Calculated properties

compound, symmetry, case, functional, Zr nearest-neighbour distance at the dislocation core [Å], Loewdin partial charge of the zirconium atom at the dislocation core [e], distance from the dislocation core center to the most stable site [Å], ΔV/V (Voronoi) of its most favorable site in the clean core [%]
Ru, P63/mmc, "Zr on Ru's site at the basal ⟨a⟩ edge dislocation, Burgers vector 1/3⟨11-20⟩, line along ⟨1-100⟩, glide plane (0001), one defect per 9.3 Å of line", PBEsol, 2.56, 0.15, 1.8, 8.9